Formula, Symmetry, Case, Method, Result
AlCoO2, "R-3m, no. 166", "double counting: following, bands: r2scan, kelvin: 600", "r2SCAN+DMFT at 600 K, paramagnetic, with an assumed rate for phonons", ρ_DMFT(600 K) 231 μΩ cm; DFT+DMFT thermopower S(600 K) -1 μV K⁻¹
Hg5Pd3Na, "Aem2, no. 39", -, DFT-r2SCAN, net magnetic moment μ 0.0 μB per atom